Ti3SiC2 in P63/mmc, Cu migration by the vacancy mechanism, on Si's site, paired with a vacancy of Si by RPBE on r2SCAN geometries (remark: the same calculation in r2SCAN missed its lab check; diffusion in real samples may be far faster) => Ea for diffusion, equilibrium cv, vs. bulk Si 2.74 eV
tantalum disilicide (TaSi2) in P6222, vacancy-mediated Na diffusion, Si sublattice, paired with V_Si, rich limits at the elemental references or the onset of spontaneous vacancy formation, other compounds not considered by RPBE on r2SCAN geometries (remark: the same calculation in r2SCAN missed its lab check; diffusion in real samples may be far faster) => diffusion activation energy at the equilibrium vacancy concentration under Ta-rich conditions 2.01 eV, diffusion activation energy at the equilibrium vacancy concentration under Si-rich conditions 2.67 eV
ruthenium aluminide (RuAl) in Pm-3m, vacancy-mediated Co diffusion, Al sublattice, paired with V_Al, rich limits at the elemental references or the onset of spontaneous vacancy formation, other compounds not considered by PBEsol on r2SCAN geometries (remark: the same calculation in r2SCAN missed its lab check; an upper bound; the vacancy wasn't relaxed in its final electronic state; diffusion in real samples may be far faster) => diffusion activation energy at the equilibrium vacancy concentration under Ru-rich conditions 5.70 eV, diffusion activation energy at the equilibrium vacancy concentration under Al-rich conditions 6.95 eV
dimolybdenum carbide (Mo2C) in Pbcn, vacancy-mediated W diffusion, Mo-site substitution plus Mo vacancy, a < c < b cell convention, element-rich limits at the elemental phases or spontaneous vacancy onset, ignoring other compounds by PBEsol on r2SCAN geometries (remark: the same calculation in r2SCAN missed its lab check; diffusion in real samples may be far faster) => diffusion activation energy at the equilibrium vacancy concentration under Mo-rich conditions 5.70 eV, diffusion activation energy at the equilibrium vacancy concentration under C-rich conditions 5.40 eV
scandium trialuminide (Al3Sc) in Pm-3m, Al diffusion via vacancies, self-diffusion, element-rich limits from the pure elements or the onset of spontaneous vacancy formation, other compounds neglected by r2SCAN meta-GGA (remark: this method missed its lab check; diffusion in real samples may be far faster) => diffusion activation energy at the equilibrium vacancy concentration under Al-rich conditions 2.57 eV, diffusion activation energy at the equilibrium vacancy concentration under Sc-rich conditions 1.91 eV
titanium (Ti) in P63/mmc, vacancy-mediated Cu diffusion, substitutional on the Ti site, paired with V_Ti by PBEsol on r2SCAN geometries (remark: the same calculation in r2SCAN missed its lab check on differences between solutes) => diffusion activation energy at the equilibrium vacancy concentration 3.01 eV, extrinsic diffusion activation energy (fixed vacancy concentration) 0.80 eV
ditantalum nitride (Ta2N) in P-31m, vacancy-mediated Ti diffusion, Ta sublattice, paired with V_Ta, rich limits at the elemental references or the onset of spontaneous vacancy formation, other compounds not considered by optB86b-vdW on r2SCAN geometries (remark: the same calculation in r2SCAN missed its lab check; diffusion in real samples may be far faster) => diffusion activation energy at the equilibrium vacancy concentration under Ta-rich conditions 6.09 eV, diffusion activation energy at the equilibrium vacancy concentration under N-rich conditions 4.54 eV
cobalt disilicide (CoSi2) in Fm-3m, vacancy-mediated Li diffusion, Si sublattice, paired with V_Si, rich limits at the elemental references or the onset of spontaneous vacancy formation, other compounds not considered by optB86b-vdW on r2SCAN geometries (remark: the same calculation in r2SCAN missed its lab check; an upper bound; a lower path may be missing; diffusion in real samples may be far faster) => diffusion activation energy at the equilibrium vacancy concentration under Co-rich conditions 3.05 eV, diffusion activation energy at the equilibrium vacancy concentration under Si-rich conditions 3.72 eV
nickel monoaluminide (NiAl) in Pm-3m, vacancy-mediated Rh diffusion, Al sublattice, paired with V_Al, rich limits at the elemental references or the onset of spontaneous vacancy formation, other compounds not considered by RPBE on r2SCAN geometries (remark: the same calculation in r2SCAN missed its lab check; a lower, disordered structure isn't counted; an upper bound; diffusion in real samples may be far faster) => diffusion activation energy at the equilibrium vacancy concentration under Ni-rich conditions 2.47 eV, diffusion activation energy at the equilibrium vacancy concentration under Al-rich conditions 3.51 eV
tantalum carbide (TaC) in Fm-3m, vacancy-mediated Li diffusion, Ta sublattice, paired with V_Ta, rich limits at the elemental references or the onset of spontaneous vacancy formation, other compounds not considered by PBEsol on r2SCAN geometries (remark: the same calculation in r2SCAN missed its lab check; the lowest pair isn't fully relaxed; may not be converged with the cell's size; diffusion in real samples may be far faster) => diffusion activation energy at the equilibrium vacancy concentration under Ta-rich conditions 8.33 eV, diffusion activation energy at the equilibrium vacancy concentration under C-rich conditions 7.91 eV
WSi2 in I4/mmm, Li migration by the vacancy mechanism, on Si's site, paired with a vacancy of Si, rich limits set by the pure elements or spontaneous vacancies, ignoring other compounds by PBEsol on r2SCAN geometries (remark: the same calculation in r2SCAN missed its lab check; may not be converged with the cell's size; diffusion in real samples may be far faster) => diffusion activation energy at the equilibrium vacancy concentration under W-rich conditions 2.50 eV, diffusion activation energy at the equilibrium vacancy concentration under Si-rich conditions 3.17 eV
molybdenum phosphide (MoP) in P-6m2, Mo diffusion via vacancies, self-diffusion, element-rich limits from the pure elements or the onset of spontaneous vacancy formation, other compounds neglected by RPBE on r2SCAN geometries (remark: the same calculation in r2SCAN missed its lab check; a structure wasn't relaxed in its final electronic state; a saddle isn't fully relaxed; diffusion in real samples may be far faster) => diffusion activation energy at the equilibrium vacancy concentration under Mo-rich conditions 5.91 eV, diffusion activation energy at the equilibrium vacancy concentration under P-rich conditions 4.66 eV
Ir in Fm-3m, La migration by the vacancy mechanism, on Ir's site, paired with a vacancy of Ir by optB86b-vdW on r2SCAN geometries (remark: the same calculation in r2SCAN missed its lab check on differences between solutes; may not be converged with the cell's size) => diffusion activation energy at the equilibrium vacancy concentration 3.15 eV, extrinsic diffusion activation energy (fixed vacancy concentration) 1.39 eV
iridium oxide (IrO2) in P42/mnm, Ir diffusion via vacancies, self-diffusion, element-rich limits from the pure elements or the onset of spontaneous vacancy formation, other compounds neglected by optB86b-vdW on r2SCAN geometries (remark: the same calculation in r2SCAN missed its lab check; a lower path may be missing; diffusion in real samples may be far faster) => diffusion activation energy at the equilibrium vacancy concentration under Ir-rich conditions 7.60 eV, diffusion activation energy at the equilibrium vacancy concentration under O-rich conditions 4.76 eV
titanium trialuminide (TiAl3) in I4/mmm, vacancy-mediated Pt diffusion, Al sublattice, paired with V_Al, rich limits at the elemental references or the onset of spontaneous vacancy formation, other compounds not considered by RPBE on r2SCAN geometries (remark: the same calculation in r2SCAN missed its lab check; an upper bound; diffusion in real samples may be far faster) => diffusion activation energy at the equilibrium vacancy concentration under Ti-rich conditions 2.81 eV, diffusion activation energy at the equilibrium vacancy concentration under Al-rich conditions 3.33 eV
ruthenium (Ru) in P63/mmc, vacancy-mediated Ni diffusion, substitutional on the Ru site, paired with V_Ru by r2SCAN meta-GGA (remark: this method missed its lab check on differences between solutes) => diffusion activation energy at the equilibrium vacancy concentration 4.72 eV, extrinsic diffusion activation energy (fixed vacancy concentration) 1.90 eV
molybdenum disilicide (MoSi2) in I4/mmm, vacancy-mediated Sn diffusion, Si sublattice, paired with V_Si, rich limits at the elemental references or the onset of spontaneous vacancy formation, other compounds not considered by optB86b-vdW on r2SCAN geometries (remark: the same calculation in r2SCAN missed its lab check; may not be converged with the cell's size; diffusion in real samples may be far faster) => diffusion activation energy at the equilibrium vacancy concentration under Mo-rich conditions 1.86 eV, diffusion activation energy at the equilibrium vacancy concentration under Si-rich conditions 2.55 eV
copper dialuminide (CuAl2) in I4/mcm, vacancy-mediated Zn diffusion, Al sublattice, paired with V_Al, rich limits at the elemental references or the onset of spontaneous vacancy formation, other compounds not considered by optB86b-vdW on r2SCAN geometries (remark: the same calculation in r2SCAN missed its lab check; diffusion in real samples may be far faster) => diffusion activation energy at the equilibrium vacancy concentration under Cu-rich conditions 1.65 eV, diffusion activation energy at the equilibrium vacancy concentration under Al-rich conditions 1.89 eV
ditungsten carbide (W2C) in P-31m, vacancy-mediated Ti diffusion, W sublattice, paired with V_W, rich limits at the elemental references or the onset of spontaneous vacancy formation, other compounds not considered by PBEsol on r2SCAN geometries (remark: the same calculation in r2SCAN missed its lab check; diffusion in real samples may be far faster) => diffusion activation energy at the equilibrium vacancy concentration under W-rich conditions 4.92 eV, diffusion activation energy at the equilibrium vacancy concentration under C-rich conditions 4.82 eV
tungsten (W) in Im-3m, vacancy-mediated Ti diffusion, substitutional on the W site, paired with V_W by RPBE on r2SCAN geometries (remark: the same calculation in r2SCAN missed its lab check on differences between solutes) => diffusion activation energy at the equilibrium vacancy concentration 5.03 eV, extrinsic diffusion activation energy (fixed vacancy concentration) 1.79 eV
hafnium nitride (HfN) in Fm-3m, vacancy-mediated Ru diffusion, Hf sublattice, paired with V_Hf, rich limits at the elemental references or the onset of spontaneous vacancy formation, other compounds not considered by PBEsol on r2SCAN geometries (remark: the same calculation in r2SCAN missed its lab check; a lower path may be missing; diffusion in real samples may be far faster) => diffusion activation energy at the equilibrium vacancy concentration under Hf-rich conditions 4.65 eV, diffusion activation energy at the equilibrium vacancy concentration under N-rich conditions 2.75 eV
dititanium nitride (Ti2N) in P42/mnm, vacancy-mediated Ge diffusion, Ti sublattice, paired with V_Ti, rich limits at the elemental references or the onset of spontaneous vacancy formation, other compounds not considered by RPBE on r2SCAN geometries (remark: the same calculation in r2SCAN missed its lab check; diffusion in real samples may be far faster) => diffusion activation energy at the equilibrium vacancy concentration under Ti-rich conditions 4.84 eV, diffusion activation energy at the equilibrium vacancy concentration under N-rich conditions 3.06 eV
Ta2C in P-3m1, Ta migration by the vacancy mechanism, self-diffusion, rich limits set by the pure elements or spontaneous vacancies, ignoring other compounds by RPBE on r2SCAN geometries (remark: the same calculation in r2SCAN missed its lab check; diffusion in real samples may be far faster) => diffusion activation energy at the equilibrium vacancy concentration under Ta-rich conditions 8.17 eV, diffusion activation energy at the equilibrium vacancy concentration under C-rich conditions 7.18 eV
Rh in Fm-3m, Rh migration by the vacancy mechanism, self-diffusion by r2SCAN meta-GGA => diffusion activation energy at the equilibrium vacancy concentration 3.72 eV